1. AuRhFe (space group P4/nmm): LDA net magnetic moment μ 0.92 μ_B/atom
2. Sc3Sb2Te (space group P-3m1), lattice parameters set to Y3Sb2Te values: r2SCAN c33 68.75 GPa, c44 25.40 GPa, VRH Poisson's ratio 0.184, longitudinal sound velocity v_l (polycrystalline) 3.816 km s⁻¹, transverse sound velocity v_t of the polycrystalline aggregate 2.374 km s⁻¹, Θ_D (elastic) 251.2 K
3. C8H12O4 (space group P-1): rVV10 incompressibility 20 GPa
4. Sc2GeSe4 (space group C2/m): PBEsol atomic volume 23.6 Å3/atom
5. NaRuBiSbO6 (space group R3), +1.2% biaxial strain in the (0001) plane: optPBE-vdW density of states within about 0.2 eV of the Fermi energy 0.477 states/eV per atom, spin polarization P close to the Fermi level -99.02 %, maximum site-projected spin moment 0.790 μ_B
6. Co8Pt3Fe (space group P2/m): PET-OMat-S (machine-learned potential) enthalpy of formation -0.07 eV atom⁻¹
7. TaBiSe4 (space group C2/m): r²SCAN+D3(BJ) (remark: doubtful: the result may have an error that comes from the set-up or the analysis) average distance from the Se site to the atoms in its nearest-neighbour shell 2.675 angstrom
8. TiPt4CoRu2 (space group P4/mmm): HSE06 (remark: not the ground state; doubtful; without LO-TO splitting) highest phonon wavenumber at q = 0 (without LO–TO splitting) 268 cm^-1
9. Cr4CoNiB4 (space group Pmmm): r2SCAN atomic volume 8.6 Å3/atom
10. A15 AuV3, uniaxial strain ∥ [110]: -1%: HSE06 calculated band gap E_g 0.00 eV [lab value: unstrained AuV3 (A15, Pm-3n): band gap 0 eV (a metal, no gap)]
11. Pd2Fe5Mn (space group Pmmm): SevenNet-0 (machine-learned potential) (remark: doubtful: it relaxed to a cell whose proportions differ from the given one's by over 8%; without LO-TO splitting) highest phonon wavenumber at q = 0 (without LO–TO splitting) 289 cm^-1
12. AlGa4BAs6 (space group P3m1), ε_biax = +1% in the (11-20) plane: vdW-DF2 strain-induced change in total energy 1.644 meV per atom, average in-plane stress (σ_xx + σ_yy)/2 (tensile > 0) 1.102 GPa